Calculated properties

TaCoTe2 (space group P2_1/c) was studied in r²SCAN+rVV10, where its shortest distance between atoms in adjacent layers equals 3.92 Å.
CoLaCa (space group C2/m) was studied in r²SCAN+rVV10, where its shortest distance between atoms in adjacent layers equals 3.99 Å.
TiSe5 (space group Cmcm) was studied in r²SCAN+rVV10, where its shortest distance between atoms in adjacent layers equals 3.91 Å.
VTe2 (vanadium ditelluride) (space group P-6m2) was studied in r²SCAN+rVV10, where its shortest distance between atoms in adjacent layers equals 4.00 Å.
Within r²SCAN+rVV10, Lu2S2BrCl (space group Pmm2) is found to have a shortest distance between atoms in adjacent layers of 3.76 Å.
Within r²SCAN+rVV10, GeSiSe3 (space group C2/m) is found to have a shortest distance between atoms in adjacent layers of 3.55 Å.
Within r²SCAN+rVV10, Ta2PtSe7 (space group C2/m) is found to have a shortest distance between atoms in adjacent layers of 3.40 Å.
NbCrTe5 (space group P2_1/m) was studied in r²SCAN+rVV10, where its shortest distance between atoms in adjacent layers equals 3.60 Å.
Within r²SCAN+rVV10, ZrTe5 (zirconium pentatelluride) (space group Cmcm) is found to have a shortest distance between atoms in adjacent layers of 4.25 Å.